DFT results

| Formula | Symmetry | Case | observed | Theory | Remark | Surface energy [J m⁻²] |
|---|---|---|---|---|---|---|
| MnNiSeTe | P3m1 | (11-20) surface, 3.9 Å film | - | PET-OMat-S (machine-learned potential) | - | 0.14 |
| CdO | Fm-3m | (110) surface, 8.5 Å film | CdO (Fm-3m): mean surface energy = 0.5 J/m² (rough surface enthalpy from heat of dissolution of powder, heat of solution calorimetry) | MACE-MPA-0 (machine-learned potential) | - | 1.11 |
| Ta3N5 | Cmcm | (001) surface, 20.7 Å film | - | LDA | doubtful: it includes the strain energy of another functional's geometry | 2.12 |
| K | Im3̄m, no. 229 | (111) face, 12.1 Å thick layer | K (bcc, Im-3m): mean surface energy = 0.149 J/m² | r2SCAN | doubtful: it includes the strain energy of another functional's geometry | 0.15 |